When the point defect Mn_Si in β-Si₃N₄ (charge 0, spin 3/2, about Cs symmetry, nucleus: N with 2 Si at 1.72 Å and 1 Mn at 1.83 Å, 1.83 Å from the atom with the most spin) is calculated with PBEsol on HSE06 geometries, the ¹⁴N isotropic hyperfine coupling constant is -2.79 MHz, the dipolar hyperfine coupling T of ¹⁴N (A∥ = A_iso + 2T) is 1.90 MHz, the ¹⁴N nuclear quadrupole coupling constant is -2.24 MHz and the spin-up minus spin-down electron count in the atom's Voronoi cell is 0.072 electrons.
When the point defect Si_N in wurtzite AlN (charge +1, spin 1, about Cs symmetry, nucleus: N with 4 Al at 1.86 to 1.89 Å, 3.05 Å from the atom with the most spin) is calculated with r²SCAN on HSE06 geometries (remark: in a test radical the isotropic part was over 25% off the all-electron value), the ¹⁴N isotropic hyperfine coupling constant is 4.77 MHz and the dipolar hyperfine coupling T of ¹⁴N (A∥ = A_iso + 2T) is 1.48 MHz.
We ran r²SCAN on HSE06 geometries on the N_O-Znᵢ associate in wurtzite ZnO (P6₃mc, No. 186) (charge +2, spin 1/2, about C1 symmetry, nucleus: N with 5 Zn at 1.97 to 2.20 Å, part of the defect and with the most spin) (remark: in a test radical the isotropic part was over 25% off the all-electron value) and found that its ¹⁴N isotropic hyperfine coupling constant is 42.1 MHz and its dipolar hyperfine coupling T of ¹⁴N (A∥ = A_iso + 2T) is 28.5 MHz.
We ran DD-PBE0 on HSE06 geometries on the N_O-P_Si associate in α-quartz SiO₂ (charge -1, spin 1/2, about C1 symmetry, nucleus: N with 1 P at 1.56 Å and 1 Si at 1.63 Å, part of the defect, 1.56 Å from the atom with the most spin) (remark: this charge is never the stable one) and found that its ¹⁴N isotropic hyperfine coupling constant is 10.8 MHz, its dipolar hyperfine coupling T of ¹⁴N (A∥ = A_iso + 2T) is 2.60 MHz, its ¹⁴N nuclear quadrupole coupling constant is 2.33 MHz and its spin-up minus spin-down electron count in the atom's Voronoi cell is 0.045 electrons.
We ran DD-PBE0 on HSE06 geometries on the point defect Wᵢ in α-GaN (charge +3, spin 1/2, about Cs symmetry, nucleus: N with 3 Ga at 1.96 to 1.98 Å and 1 W at 1.98 Å, 1.98 Å from the atom with the most spin, mean of 2 alike) and found that its ¹⁴N isotropic hyperfine coupling constant is -2.61 MHz, its dipolar hyperfine coupling T of ¹⁴N (A∥ = A_iso + 2T) is 3.13 MHz, its ¹⁴N nuclear quadrupole coupling constant is 0.97 MHz and its spin-up minus spin-down electron count in the atom's Voronoi cell is 0.054 electrons.
We ran DFT-HSE06 on the V_O-V_O associate in sinoite (Si₂N₂O) (charge -1, spin 1/2, about Cs symmetry, nucleus: N with 3 Si at 1.72 to 1.83 Å, 1.83 Å from the atom with the most spin, mean of 2 alike) and found that its ¹⁴N isotropic hyperfine coupling constant is 16.1 MHz, its dipolar hyperfine coupling T of ¹⁴N (A∥ = A_iso + 2T) is 0.82 MHz, its ¹⁴N nuclear quadrupole coupling constant is -2.36 MHz, its EFG asymmetry parameter η is 0.35, its spin-up minus spin-down electron count in the atom's Voronoi cell is 0.024 electrons and its s-orbital spin population in the atom's PAW sphere is 0.005 electrons.
We ran PBEsol on HSE06 geometries on the V_N-Hᵢ associate in hexagonal BN (at the measured lattice, charge -1, spin 1/2, about Cs symmetry, nucleus: N with 3 B at 1.44 to 1.45 Å, 3.28 Å from the atom with the most spin, mean of 2 alike) and found that its ¹⁴N isotropic hyperfine coupling constant is 1.94 MHz, its dipolar hyperfine coupling T of ¹⁴N (A∥ = A_iso + 2T) is 0.34 MHz, its ¹⁴N nuclear quadrupole coupling constant is 0.10 MHz and its spin-up minus spin-down electron count in the atom's Voronoi cell is 0.010 electrons.